Simulation summary

[WC] Mg6Tl2N (space group Fm-3m): volume per atom = 19.6 A^3/atom
[PBEsol] rhombohedral PdPt2Bi2 (space group R-3m): near-Fermi-level density of states (DOS, window half-width ≈ 0.2 eV) = 0.424 states/eV per atom, G_Hill = 29.42 GPa, VRH-averaged elastic modulus E = 81.97 GPa, elastic modulus C11 = 159.8 GPa, elastic modulus C12 = 122.1 GPa, elastic modulus C13 = 103.3 GPa
[HSE06] cubic BaSrMg4 (space group F-43m) (remark: doubtful: it includes the strain energy of another functional's geometry): enthalpy of formation = -0.09 eV per atom
[PBEsol] trigonal CdSnSeO6 (space group P312): calculated smallest direct gap = 1.247 eV
[HSE06] VWRhPd (space group Pmmm): calculated electronic band gap = 0.00 eV
[optB88-vdW] rhombohedral SrCu4P2 (space group R-3m), fixed BaCu4P2 cell: calculated electronic band gap = 0.00 eV
[Stillinger-Weber (force field)] monoclinic Zn3STeSe (space group Cc): bulk elastic modulus = 81 GPa
[DD-r2SCANH] CdHg2MgS4 (space group Cm): calculated electronic band gap = 1.91 eV
[r2SCAN] Ni3Sn (space group P63/mmc), -2.4% uniaxial strain along [1-100] (remark: without LO-TO splitting): top zone-centre optical mode = 279 cm⁻¹
[HSE12s] rhombohedral Ca2Rh3As (space group R-3m): volume per atom = 17.3 A^3/atom
[LDA] MgPb4S5 (space group R3m): electron effective mass m* = 0.84 m_0
[LDA] CuAgGa2O4 (space group P2/m): calculated electronic band gap = 0.76 eV
[MS-B86bl] tetragonal Cs2ZnCl5 (space group P4/mmm): near-Fermi-level density of states (DOS, window half-width ≈ 0.4 eV) = 1.497 states/eV per atom
[HSE06] rhombohedral Ag2MgHgF6 (space group R-3) (remark: doubtful): harmonic average of the effective mass of holes over crystal directions = 8.493 m_0
[HSE06] tetragonal MgCdS2 (space group P-4m2): calculated smallest direct gap = 3.034 eV
[PBEsol] La2Co4AsP3 (space group Amm2): magnetic moment per atom = 0.19 Bohr magnetons per atom